First-principles data

tetragonal LaCuSb2 (100) in P4/nmm (d_slab = 4.4 Å) was studied in PBE+D3 (remark: doubtful), where its D(E) averaged from about 0.2 eV below to about 0.2 eV above EF equals 0.405 states/eV per atom. monoclinic ordered ZrSi0.5Ge0.5 in P2_1/m was studied in DFT (PBE), where its D(E) averaged from about 0.4 eV below to about 0.4 eV above EF equals 0.329 states/eV per atom. Sodium-site calcium (Ca_Na) (4-fold site) in monoclinic Na3CuO2 in C2/c (1 in every 12 substituted) was studied in DFT (PBEsol), where its lattice parameter along the a axis equals 8.009 Å, its unit-cell edge length b equals 10.66 Å, its lattice constant c equals 5.323 Å, its average bond length at the dopant site (4 nearest neighbors) equals 2.293 Å and its lattice volume change on a per-atom basis equals 4.140 %. Within DFT (PBE), 3R-CuRhO2 (10-10) (d_slab = 4.5 Å) is found to have a mean NN distance of 1.858 Å, a slab thickness between the outermost nuclei of 3.231 Å and a minimum distance between any two atoms of 1.770 Å. Within PET-OMat-S (machine-learned potential), rhombohedral Cs2TiCl3Br3 (11-20) in R3m (d_slab = 14.8 Å) is found to have a surface energy of 0.06 J/m². A thin (100)-oriented layer of ordered W0.8Mo0.2 (thickness ≈ 13 Å, indexed as {211} in the underlying cubic cell, Ru substituted for the outermost W) was studied in DFT (PBE), where its D(E) averaged from about 0.2 eV below to about 0.2 eV above EF equals 0.924 states/eV per atom. norsethite BaMgC2O6 in R-3m was studied in PBE+D3(BJ), where its calculated energy band gap equals 4.11 eV. Within WC, diamond cubic Si (110) (9.6 Å thick hydrogen-passivated film) is found to have an ionization energy of 4.60 eV. SnGe3 in Cm was studied in DFT (PBEsol), where its lattice parameter along the a axis equals 21.66 Å, its unit-cell edge length b equals 4.153 Å and its lattice constant c equals 6.844 Å. Within MACE-MPA-0 (machine-learned potential), Sb substituting for Te in rock-salt PbTe in Fm-3m (1 in 16) is found to have a ΔE_sub of 1.27 eV. ZrP2 in Pnma was studied in DFT (PBE), where its D(E) averaged from about 0.4 eV below to about 0.4 eV above EF equals 0.174 states/eV per atom. Within DFT (PBEsol), MnNiAlSi in F-43m is found to have a D(E) averaged from about 0.4 eV below to about 0.4 eV above EF of 0.566 states/eV per atom, a spin polarization near the Fermi level of 15.31 % and a largest local magnetic moment (spin contribution) of 0.287 μB. The (001) surface of In2MoO6 in P42/mnm (19.3 Å film) was studied in PET-MAD-S 1.6 (machine-learned potential), where its surface energy equals 1.43 J/m². The (11-20) surface of CdHgZn3S5 in R3m (3.9 Å film) was studied in DFT (PBEsol), where its calculated minimum direct band gap equals 2.274 eV. The (110) surface of MoB4 in Immm (12.6 Å film) was studied in DFT (r2SCAN), where its surface energy equals 2.06 J/m². tetragonal PtCoAl4 in I422 was studied in EAM (force field) (remark: doubtful: it relaxed to a cell whose proportions differ from the given one's by over 8%), where its V/N equals 16.2 A^3/atom. bct In (100) (d_slab = 6.7 Å) was studied in DFT-LDA (remark: doubtful: it includes the strain energy of another functional's geometry), where its surface energy equals 0.56 J/m². Experimentally, In (I4/mmm) has a mean surface energy of 0.63 J/m² (generally measured just below the melting point). thortveitite-type In2Si2O7 (110) (d_slab = 15.7 Å) was studied in SevenNet-l3i5 (machine-learned potential), where its surface energy equals 0.79 J/m². Within rev-vdW-DF2, rhombohedral GeSb2S2Te2 in R3m is found to have a V/N of 26.6 A^3/atom. rhombohedral ordered ZnSe0.5Te0.5 in R3m was studied in HSE06@PBE, where its calculated largest spacing between adjacent energy levels near the Fermi level equals 1.537 eV and its calculated energy gap between occupied and unoccupied states equals 1.537 eV. In the lab, ZnSe0.5Te0.5 (alloy, F-43m) shows a band gap of 2.3 eV. Th2S3-type Ti2O3 (100) in Pnma (d_slab = 11.7 Å) was studied in SevenNet-l3i5 (machine-learned potential), where its surface energy equals 1.20 J/m². Within DFT (PBEsol), cubic MgLiSn (110) in F-43m (d_slab = 4.5 Å) is found to have a D(E) averaged from about 0.2 eV below to about 0.2 eV above EF of 0.803 states/eV per atom. Within GLLB-SC, hexagonal BN in P-6m2 is found to have an average electron effective mass of 0.85 mₑ. cubic MgO (110) in Fm-3m (d_slab = 4.5 Å) was studied in DFT (r2SCAN) (remark: doubtful: it includes the strain energy of another functional's geometry), where its surface energy equals 2.64 J/m². Experiment gives MgO (Fm-3m) a mean surface energy of 1 J/m² (298 K).